First-principles data

Crystal	Symmetry	System	Functional	Remark	Result
LiRh3	Imm2	axes a < c < b	PBEsol + Boltzmann transport with electron-phonon scattering	the same calculation in r2SCAN missed its lab check	ρ_a(295 K), phonon-limited 7.65 uOhm cm; ρ_b(295 K), phonon-limited 18.4 uOhm cm; ρ_c(295 K), phonon-limited 12.2 uOhm cm; phonon-limited electrical resistivity at 295 K from the direction-averaged conductivity 11.2 uOhm cm; electron mean free path λ at 295 K, from the ρλ product and the phonon-limited resistivity 5.67 nm
stepped 4H-SiC(000-1) surface with bilayer steps, H-terminated except at the reaction site	-	reaction Br* + H* → HBr(g) (recombinative desorption) at an atom of a step's edge and a top atom bonded to it (Si-Br and C-H), 2.62 nm² cell	ωB97M-V//r²SCAN+rVV10	not checked against measurements	overall reaction energy, products separated 4.03 eV; ΔE_r to the adsorbed product state, prior to desorption 3.73 eV; energy cost of desorbing the gaseous product from the surface 0.30 eV
(0001) surface of LaF3	-	reaction La* + 3 F* + H(Me2amd)(g) → La vacancy + LaF2(Me2amd)(g) + HF(g) (Me2amd = N,N'-dimethylacetamidinate) at a top La atom (originally bonded to 9 F), 1.33 nm² cell	r²SCAN+rVV10	this method missed its lab check on which materials etch	overall reaction energy per atom removed 6.70 eV
water-induced splitting of the Si–N linkage of Si(OH)3-NHSiH3 (a molecular model of silicon nitride) in aqueous media	-	3 further explicit waters, in pure water, associative path	ωB97M-V/SMD//B3LYP-D4	this method missed its lab check; the change with temperature is unreliable; ωB97M-V's Si-N barriers are far below those from measured etch rates	free energy of activation ΔG_act (80 °C, max. rise from reactants or any prior minimum) 99.0 kJ mol⁻¹; base-10 logarithm of the per-bond Eyring rate (s⁻¹) in neat water at 80 °C -1.8; free energy of activation ΔG_act (160 °C, max. rise from reactants or any prior minimum) 114.0 kJ mol⁻¹; base-10 logarithm of the per-bond Eyring rate (s⁻¹) in neat water at 160 °C -0.8
reaction IrCp(CO)2(g) + 5/2 N2H4(g) → Ir(s) + 5 HCN(g) + 2 CO(g) + 5 H2(g)	-	-	optB88-vdW//rev-vdW-DF2	this method missed its lab check, putting depositions too far uphill	reaction energy (electronic) 5.92 eV; ΔG at 200 °C with each gas at 1 bar -1.34 eV; ΔG at 300 °C with each gas at 1 bar -2.53 eV; ΔG at 400 °C with each gas at 1 bar -3.74 eV
amorphous Al2O3 surface with an OH density of 7.2 nm⁻²	-	reaction iPrOH → OiPr* + H* (by O-H scission; iPrOH = isopropanol), 1.11 nm² cell, gas at 10 Pa	transition-state theory on rev-vdW-DF2//r²SCAN+rVV10	this method missed its lab check on sticking probabilities; one patch of a glass that a learned potential made; the slab has a lower form; with estimated vibrations	lg(k/s⁻¹) for the reaction starting from the adsorbed state, 250 °C 7.9
amorphous HfO2 surface with an OH density of 6.7 nm⁻²	-	reaction O-H* + Hf(MeCp)2Me(OMe) → O-Hf(MeCp)2Me* + MeOH (Hf(MeCp)2Me(OMe) = methoxo(methyl)bis(methylcyclopentadienyl)hafnium) at a full inhibitor layer of acetic acid (bound by AcOH + OH* → C2H3O2* + H2O; 6.7 per nm²), less one molecule per cell,, 1.19 nm² cell	r²SCAN+rVV10	not checked against measurements; a surface atom is drawn up, over an unknown barrier; an unconfirmed saddle; one patch of a glass that a learned potential made	energy of the transition state with respect to the separated reactants 0.63 eV; reaction barrier from the adsorbed state 1.37 eV; ΔE_TS, inhibited minus uninhibited surface, each at its best site 1.34 eV
transfer of one Br atom from adsorbed Al(CH3CH(CH2)CH3)Br2 to the Al-terminated γ-TiAl(110) surface to leave adsorbed Al(CH3CH(CH2)CH3)Br	-	-	harmonic transition-state theory on RPBE//rev-vdW-DF2	-	log10 of the forward rate constant in s⁻¹ at 200 °C 11.6; log10 of the forward rate constant in s⁻¹ at 300 °C 11.8; log10 of the forward rate constant in s⁻¹ at 400 °C 11.9; log₁₀(k_−1/s⁻¹), reverse step, per site with θ = 1 for each reacting adsorbate, T = 300 °C 11.4; log10 of the reaction probability per incident gas molecule at 300 °C -0.1
an isolated pair of neutral Rh and Lu atoms	-	lowest electronic state found, positive if the Lu end is positive	scalar-relativistic r²SCAN	-	dipole at 0.8 Å internuclear separation 3.37 D; dipole at 0.9 Å internuclear separation 2.05 D; dipole at 1 Å internuclear separation 2.44 D; dipole at 1.1 Å internuclear separation 2.20 D; dipole at 1.2 Å internuclear separation 1.72 D; dipole at 1.3 Å internuclear separation 1.36 D
H2* on Al/Sc-terminated Al3Sc(111)	-	-	rev-vdW-DF2	-	closest H(ads)–Sc(surf) contact 2.18 Å; H–H bond distance in the adsorbate 0.78 Å
the gas-phase reaction Hf(CH3O)(MeCp)2(CH3) + HOSiH2OSiH2OH → Hf(OSiH2OSiH2OH)(CH3O)(MeCp)(CH3) + MeCpH	-	second reactant: a molecular model of a pair of neighbouring silanols; surface modeled: silica; MeCpH: 1-methylcyclopentadiene	ωB97X-D3(BJ)	the new group bends back onto the metal, which a surface may not allow	Hf-O distance (new bond, first product) 1.99 Å; Mayer bond order (MBO) of the newly formed Hf–O bond in the first product 0.90; Hf Hirshfeld charge (first product) 0.68 e
amorphous SiO2 with 4.1 OH per nm²	-	reaction [CH3O3S]* + Mo(CO)6 → [CH3O3S]Mo(CO)5* + CO at a full inhibitor layer of methanesulfonic acid (bound by MeSO3H + OH* → CH3SO3* + H2O; 3.4 per nm²), 1.45 nm² cell	rev-vdW-DF2//r²SCAN+rVV10	not checked against measurements; one patch of a glass that a learned potential made; the slab has a lower form	energy of the transition state with respect to the separated reactants 1.06 eV; reaction barrier from the adsorbed state 1.54 eV; reaction energy to the adsorbed products, relative to the separated reactants 0.63 eV; overall reaction energy, separated reactants to separated products 0.81 eV
gas-phase reaction MoF6 + Si(CH3)(OSiH3)3 → Mo(CH3)F5 + SiF(OSiH3)3	-	second reactant: a molecular model of a methyl; surface modeled: a low-k organosilicate	PW6B95-D3(BJ)//ωB97X-D3(BJ)	not checked against measurements	reaction enthalpy ΔH_r (298 K) -27.2 kJ mol⁻¹
parallel-aligned GaS homobilayer with AbbA-BccB stacking order	-	sites lettered from the bottom, anions in capitals, doped by two symmetric gates, carriers at 300 K, atoms held fixed, steps are vacuum above minus below, each extrapolated to the plane midway between the outermost atoms	rev-vdW-DF2 with spin-orbit coupling	the same calculation in r2SCAN+rVV10 missed its lab check	electrostatic potential jump at a sheet electron density of 3×10¹³ cm⁻² 0.9 mV
MoSi2(10-11) surface reaction SiH3Br* → SiH2Br* + H* (hexagonal crystal structure, Si-terminated slab)	-	-	RPBE//rev-vdW-DF2	the saddle is mainly another motion than the bond's breaking; further bonds break past the saddle	apparent activation barrier, referenced to the gas-phase reactant 0.50 eV
reaction GeO(OH)2(g) → Ge(OH)2(g) + O(g)	-	-	CCSD(T)//ωB97X-D3(BJ)	not checked against measurements	bond dissociation energy at 0 K 3.58 eV
a 4-atom Ru cluster on bare wurtzite ZnO(10-10)	-	unreacted with the surface	r²SCAN+rVV10	this method missed its lab check; its magnetic state differs between methods	energy of the heaped or upright form less the flat-lying form 0.13 eV
a single Co adatom on one layer of pseudomorphic Mo on Ta(110)	-	-	r²SCAN+rVV10	not checked against measurements; the added element's arrangement is assumed	lowest-barrier direction's hop activation energy 0.418 eV; adatom–substrate atom exchange barrier 0.896 eV
amorphous InGaO_x (In/Ga = 1/2)	-	In atom (bonded to 6 O; 3.93 Å from the defect) at an O vacancy (charge 0; the missing O was bonded to 1 In and 2 Ga; nearest metals Ga at 1.6 Å, Ga at 1.7 Å, In at 2.2 Å, In at 3.3 Å and Ga at 3.5 Å)	HSE06 on r²SCAN geometries	such values missed their lab check, which had only other elements; a learned potential made the glass	¹¹⁵In quadrupolar coupling constant C_Q -192 MHz
beta-Ga2O3	C2/m	sulfur substituting for oxygen, threefold (two octahedral Ga neighbors) O site, neutral, 1e20 defects/cm³	PBEsol (partly with r²SCAN force constants) + T-matrix and Boltzmann transport	the same calculation in r2SCAN missed its lab check; the longest shear waves are probably too slow	avg. phonon-defect relaxation rate 1/τ_def (f = 1 THz) 0.080 ns⁻¹
alpha′-Ag3In	Pm-3m	-	RPBE + Boltzmann transport	the same calculation in r2SCAN missed its lab check	electron mean free path λ at 295 K, from the ρλ product and the phonon-limited resistivity 13.8 nm; current-weighted average mean free path of electrons at 295 K 14.5 nm
free pair of neutral oxygen and strontium atoms	-	lowest electronic state found, spin-unrestricted	scalar-relativistic Hartree-Fock	unlike r2SCAN's	2M_S at R = 0.5 Å 0.00
single gas-phase pair of neutral Sb atoms	-	lowest electronic state found, classical scattering by the repulsive part of the potential, by centre-of-mass energy	scalar-relativistic MP2	not checked against measurements	diffusion cross-section Q⁽¹⁾ at E = 100 eV 5.64 Å²; diffusion cross-section Q⁽¹⁾ at E = 300 eV 3.68 Å²
(0001)-oriented wurtzite Al0.67Sc0.33N between short-circuited titanium-terminated TiN(111) electrodes	-	8 cation planes thick, ordered alloy with zigzag chains of the rarer cation, rock-salt TiN strained to fit the film, single domain, with 1/3 N added for each outermost cation at its top interface, at the top electrode	r²SCAN+rVV10	this method missed its lab check; the electrode is strained by up to 5.6%; an interface reacted; carriers spilled into the film in r2SCAN+rVV10, so barriers and fields reflect a pinned band edge, not the interface; includes any change in the interface's bonding	change in the interfacial barrier E_C − E_F on ferroelectric switching (P away from minus toward the electrode) -2.02 eV; electron barrier change ΔΦ_n upon switching, scaled to the thick-film limit (polarization away from the electrode minus toward it) -1.81 eV; λ_eff -0.075 Å
R3m phase of InGaZnO4 with tin impurities occupying 4% of the gallium lattice sites (4.9×10²⁰ per cm³)	-	crystal with Ga and Zn in separate layers, periodic array of neutral dopants, at the undoped r2SCAN lattice, no spin-orbit coupling	LAK on r²SCAN geometries	the same calculation in HSE06 missed its lab check	optical bandgap increase with E_F raised rigidly in the undoped host bands to give the same electron count 0.766 eV; electron optical mass (pristine host, rigid-band model, same carrier concentration) 0.359 m₀; unscreened plasma frequency ħω_p (rigid-band model of the undoped host, same electron density) 1.37 eV
gaseous WO2I⁻	-	singlet, anion of: iododioxotungsten	ωB97X-D3(BJ)	-	W(center)–O(ligand) distance 1.725 Å; distance between W and I 2.669 Å; I–W–O angle 123 degrees; ∠O–W–O 114 degrees
bare, unpassivated (001) surface of the C54 polymorph of TiSi2	-	surface Si atom (bonded to H, 2 Si and 4 Ti; level with the adsorbate-free surface's top heavy atom) beside reacted PH3 (split into PH2 (on Si and Ti) and H (on Si and Ti)), coverage 0.64 per nm²	r²SCAN ΔSCF on r²SCAN+rVV10 geometries	its lab check passed, but had no case like this; the thin slab distorts; the surface is metastable, as it has a lower form; other products may be lower	silicon 2p3/2 electron binding energy below the Fermi level after calibration against a single experimental peak 99.45 eV; Si 2p3/2 binding energy shift relative to the substrate peak 0.48 eV; Si 2p3/2 initial-state shift vs. the substrate line 0.54 eV; final-state relaxation term in BE(Si 2p3/2) − BE(substrate Si 2p3/2) -0.06 eV
pyrrole adsorbed on TiN(111), with a full layer of O in the places of the next N	-	coverage 1.08 per nm², intact	vdW-DF2	not checked against measurements; an idealized termination; a bond of the surface opens	adsorption energy E_ads (negative = exothermic) -0.98 eV
the gas-phase dissociation SnMeCl3 → SnMeCl2 + Cl	-	-	ωB97M-V//ωB97X-D3(BJ)	not checked against measurements	bond dissociation energy at 0 K 3.79 eV
regular Si-O bond near the interface of HfO2/SiO2 on Si0.75Ge0.25(001) strained to Si	-	0.5 Å into the amorphous SiO2 from interface 1, the upper (001) face of Si0.75Ge0.25 against SiO2, total charge 0, reaction: Si-O + H2 → Si-H + H-O	r²SCAN+rVV10 + transition-state theory with a kT/h prefactor	one path at one site in one model; may include a change elsewhere in the stack; the reactants have a lower arrangement; not checked against measurements	base-10 logarithm of the zero-point-corrected forward rate in s⁻¹ at 125 °C -12.0; base-10 logarithm of the zero-point-corrected forward rate in s⁻¹ at 400 °C -1.6
tetragonal ZrO2:Ti (P42/nmc, Ti at 6.25% of cations)	-	clamped to the polar phase's (001) plane at +1% biaxial strain, in its own lowest orientation, one quasi-random Zr30Ti2O64 cell	r²SCAN+rVV10	not checked against measurements; the tetragonal cell is distorted, and is tetragonal only on average	mean electronic dielectric constant 5.08
180° domain wall on the (10-10) plane in wurtzite Ga0.583Y0.417N	-	the zigzag inversion boundary IDB*, one random arrangement of 216 sites	r²SCAN on r²SCAN+rVV10 geometries	not checked against measurements; the walls aren't all flat	DW energy 146 mJ/m²; average activation energy per unit wall area for moving a flat domain wall by one step 213 mJ/m²